Simulation summary

* amorphous In-Ga-Zn oxide (In:Ga:Zn = 1:4:1), Ga atom (neighbours O at 1.83, 1.88 and 1.88 Å; H at 1.58 Å; nearest metal Zn at 2.99 Å; 1.58 Å from the defect) at interstitial H (charge -1; as H on metal; nearest metals Ga at 1.6 Å, Ga at 2.1 Å, In at 3.1 Å, Ga at 3.3 Å and Ga at 3.4 Å): LAK on r2SCAN geometries (remark: such values missed their lab check; a learned potential made the glass; usually not the lowest form at this charge; includes a lasting rearrangement of the glass) NQCC C_Q for Ga-71 20.7 MHz, asymmetry parameter η of the electric field gradient tensor 0.20
* amorphous In-Ga-Zn-O (In:Ga:Zn = 2:1:1), Ga atom (bonded to 5 O at 1.83 to 2.19 Å), no defects, quench #8: LAK on r2SCAN geometries (remark: such values missed their lab check; a learned potential made the glass) NQCC C_Q for Ga-71 -20.0 MHz
* amorphous Ga-Zn oxide (Ga:Zn = 5:1), Ga atom (bonded to 5 O at 1.83 to 1.98 Å), defect-free, quenched sample 4: r2SCAN with semicore states (remark: such values missed their lab check; a learned potential made the glass) NQCC C_Q for Ga-71 -7.2 MHz
* amorphous In-Ga-Zn-O (In:Ga:Zn = 3:2:1), Ga atom (bonded to 5 O; 2.44 Å from the defect) at interstitial H (charge -1; as a hydroxyl; nearest metals Ga at 2.4 Å, In at 2.8 Å, Zn at 2.9 Å, Zn at 3.0 Å and Ga at 3.6 Å): LAK on r2SCAN geometries (remark: such values missed their lab check; a learned potential made the glass; it may ionize in a larger cell; metals trap two of the electrons, and in HSE06 such forms are almost never as stable as charge +1; includes a lasting rearrangement of the glass) NQCC C_Q for Ga-71 18.3 MHz
* amorphous In-Ga mixed oxide with a molar In-to-Ga ratio of 1:5, Ga atom (bonded to 5 O; 2.83 Å from the defect) at an O vacancy (charge +2; the missing O was bonded to 1 In and 2 Ga; nearest metals Ga at 2.2 Å, Ga at 2.4 Å, Ga at 2.8 Å, Ga at 2.8 Å and In at 2.9 Å): HSE06 on r2SCAN geometries (remark: such values missed their lab check; a learned potential made the glass) NQCC C_Q for Ga-71 12.5 MHz
* amorphous In-Ga-Zn oxide (In:Ga:Zn = 2:1:2), Ga atom (bonded to 4 O at 1.80 to 1.89 Å) (the 2nd highest in coupling of 3 such), defect-free, quenched sample 6: r2SCAN with semicore states (remark: such values missed their lab check; a learned potential made the glass; the sign means little, as η is near 1) NQCC C_Q for Ga-71 16.7 MHz
* amorphous In-Ga-Zn oxide (In:Ga:Zn = 2:3:1), Ga atom (bonded to 4 O at 1.79 to 1.95 Å), defect-free, quenched sample 4: LAK on r2SCAN geometries (remark: such values missed their lab check; a learned potential made the glass) NQCC C_Q for Ga-71 -17.8 MHz
* amorphous Ga2O3, Ga atom (bonded to 4 O; 3.58 Å from the defect) at an O vacancy holding one H (charge -1; as H on metal; the missing O was bonded to 3 Ga; nearest metals Ga at 1.7 Å, Ga at 1.7 Å, Ga at 2.0 Å, Ga at 3.3 Å and Ga at 3.3 Å): DFT (r2SCAN) (remark: such values missed their lab check; a learned potential made the glass; metals trap two of the electrons; the sign means little, as η is near 1) NQCC C_Q for Ga-71 10.5 MHz, asymmetry parameter η of the electric field gradient tensor 0.97
* amorphous Ga-Zn oxide (Ga:Zn = 2:1), Ga atom (bonded to 4 O at 1.80 to 1.90 Å) (the higher in coupling of 2 such), defect-free, quenched sample 5: LAK on r2SCAN geometries (remark: such values missed their lab check; a learned potential made the glass; the sign means little, as η is near 1) NQCC C_Q for Ga-71 22.5 MHz
* amorphous In-Ga-Zn-O (In:Ga:Zn = 1:2:1), Ga atom (bonded to 4 O at 1.83 to 1.89 Å), no defects, quench #7: r2SCAN with semicore states (remark: such values missed their lab check; a learned potential made the glass) NQCC C_Q for Ga-71 9.9 MHz
* amorphous In-Ga oxide (In:Ga = 1:2), Ga atom (bonded to 4 O; 3.74 Å from the defect) at interstitial H (charge +1; as a hydroxyl; nearest metals Ga at 2.5 Å, In at 2.9 Å, In at 2.9 Å, Ga at 3.0 Å and Ga at 3.2 Å): LAK on r2SCAN geometries (remark: such values missed their lab check; a learned potential made the glass; the structure isn't a minimum in HSE06) NQCC C_Q for Ga-71 -12.5 MHz
* amorphous In-Ga mixed oxide with a molar In-to-Ga ratio of 1:1, Ga atom (bonded to 5 O at 1.89 to 2.04 Å), no defects, quench #7: LAK on r2SCAN geometries (remark: such values missed their lab check; a learned potential made the glass) NQCC C_Q for Ga-71 11.6 MHz
* amorphous In-Ga-Zn-O (In:Ga:Zn = 1:3:6), Ga atom (bonded to 4 O; 3.58 Å from the defect) at interstitial H (charge +1; as a hydroxyl; nearest metals Zn at 2.4 Å, Zn at 2.4 Å, Zn at 2.6 Å, Ga at 2.8 Å and Zn at 2.8 Å): LAK on r2SCAN geometries (remark: such values missed their lab check; a learned potential made the glass; includes a lasting rearrangement of the glass) NQCC C_Q for Ga-71 27.3 MHz
* non-crystalline InGaZnO4 formed by cooling at 3 kelvin per picosecond, Ga atom (bonded to 4 O; 3.21 Å from the defect) at an O vacancy holding one H (charge +1; as H on metal; the missing O was bonded to 2 In and 2 Zn; nearest metals Zn at 1.9 Å, In at 2.0 Å, Zn at 2.3 Å, In at 2.4 Å and Ga at 3.4 Å): LAK on r2SCAN geometries (remark: such values missed their lab check; a learned potential made the glass) NQCC C_Q for Ga-71 -13.0 MHz
* amorphous In-Ga-Zn-O (In:Ga:Zn = 3:1:1), Ga atom (bonded to 4 O; 3.13 Å from the defect) at interstitial H (charge -1; as a hydroxyl; nearest metals Ga at 2.4 Å, Zn at 2.5 Å, In at 2.6 Å, In at 2.8 Å and In at 2.9 Å): LAK on r2SCAN geometries (remark: such values missed their lab check; a learned potential made the glass; it may ionize in a larger cell; metals trap two of the electrons, and in HSE06 such forms are almost never as stable as charge +1; includes a lasting rearrangement of the glass) NQCC C_Q for Ga-71 -12.3 MHz
* amorphous In-Ga-Zn-O (In:Ga:Zn = 1:3:2), Ga atom (bonded to 4 O; 2.75 Å from the defect) at interstitial H (charge -1; as H on metal; nearest metals In at 1.8 Å, In at 2.3 Å, Ga at 2.4 Å, Ga at 2.7 Å and Ga at 3.1 Å): LAK on r2SCAN geometries (remark: such values missed their lab check; a learned potential made the glass; usually not the lowest form at this charge; includes a lasting rearrangement of the glass) NQCC C_Q for Ga-71 -17.4 MHz
* amorphous Ga-Zn oxide (Ga:Zn = 1:5), Ga atom (bonded to 4 O at 1.79 to 1.89 Å), defect-free, quenched sample 4: r2SCAN with semicore states (remark: such values missed their lab check; a learned potential made the glass) NQCC C_Q for Ga-71 -18.7 MHz
* amorphous Ga-Zn oxide (Ga:Zn = 1:1), Ga atom (bonded to 6 O; 3.89 Å from the defect) at interstitial H (charge -1; as H on metal; nearest metals Zn at 1.7 Å, Zn at 1.7 Å, Ga at 3.1 Å, Ga at 3.2 Å and Ga at 3.4 Å): DFT (r2SCAN) (remark: such values missed their lab check; a learned potential made the glass; usually not the lowest form at this charge) NQCC C_Q for Ga-71 15.2 MHz, asymmetry parameter η of the electric field gradient tensor 0.73
* amorphous In-Ga mixed oxide with a molar In-to-Ga ratio of 3:1, Ga atom (bonded to 5 O at 1.86 to 2.04 Å), no defects, quench #5: r2SCAN with semicore states (remark: such values missed their lab check; a learned potential made the glass) NQCC C_Q for Ga-71 7.9 MHz
* amorphous In-Ga mixed oxide with a molar In-to-Ga ratio of 2:1, Ga atom (neighbours O at 1.83, 1.85 and 1.90 Å; H at 1.57 Å; nearest metal Ga at 3.04 Å; 1.57 Å from the defect) at an O vacancy holding one H (charge -1; as H on metal; the missing O was bonded to 2 In and 2 Ga; nearest metals In at 1.9 Å, Ga at 1.9 Å, Ga at 2.1 Å, In at 2.6 Å and Ga at 3.5 Å): DFT (r2SCAN) (remark: such values missed their lab check; a learned potential made the glass; metals trap two of the electrons, and in HSE06 such forms are almost never as stable as charge +1; the sign means little, as η is near 1) NQCC C_Q for Ga-71 11.3 MHz, asymmetry parameter η of the electric field gradient tensor 0.98
* amorphous In-Ga-Zn-O (In:Ga:Zn = 2:1:3), Ga atom (bonded to 4 O at 1.82 to 1.90 Å) (the higher in coupling of 2 such), no defects, quench #7: LAK on r2SCAN geometries (remark: such values missed their lab check; a learned potential made the glass) NQCC C_Q for Ga-71 19.7 MHz
* amorphous In-Ga-Zn oxide (In:Ga:Zn = 4:1:1), Ga atom (bonded to 4 O; 2.72 Å from the defect) at interstitial H (charge +1; as a hydroxyl; nearest metals Ga at 2.7 Å, Ga at 2.7 Å, In at 2.8 Å, In at 2.8 Å and In at 3.0 Å): LAK on r2SCAN geometries (remark: such values missed their lab check; a learned potential made the glass) NQCC C_Q for Ga-71 16.3 MHz